Simulation summary

Task: estimate the PBEsol result for monoclinic LuWN3 [P2_1/m, monoclinic].
Answer: bulk modulus 86 GPa

Q: What does PET-OMAD-S (machine-learned potential) give for tetragonal Ba2ZrSnN4 [I-4, tetragonal]?
A: The bulk modulus is 76 GPa.

Task: estimate the PBEsol result for orthorhombic BeHg3Se2Te2 [Pmm2, orthorhombic].
Answer: bulk modulus 51 GPa

Task: estimate the PBEsol result for tetragonal CsLiS [P4/nmm, tetragonal].
Answer: bulk modulus 23 GPa

Task: estimate the PET-OMAD-S (machine-learned potential) result for tetragonal Rb2AlH5 [P4/mmm, tetragonal].
Answer: bulk modulus 18 GPa

Task: estimate the HSE06 result for Cu3HgAl8 [Pm-3m].
Answer: bulk modulus 92 GPa

Task: estimate the r2SCAN result for monoclinic LaYSe4 [C2/m, monoclinic].
Answer: bulk modulus 59 GPa

Task: estimate the rVV10 result for hexagonal TiMoSe2Te2 [P-6m2, hexagonal].
Answer: bulk modulus 38 GPa

Q: What does PBEsol give for orthorhombic BaAgZn2Ga [Imm2, orthorhombic]?
A: The bulk modulus is 55 GPa.

Q: What does MACE-MPA-0 (machine-learned potential) give for monoclinic NiAl5 [C2/m, monoclinic]?
A: The bulk modulus is 102 GPa.

Task: estimate the PET-MAD-S 1.6+D3(BJ) (machine-learned potential) result for triclinic Ca4ZnHg3As4 [P1, triclinic].
Answer: bulk modulus 50 GPa

Task: estimate the LDA result for tetragonal MgRh2NiC [P4/mmm, tetragonal].
Answer: bulk modulus 227 GPa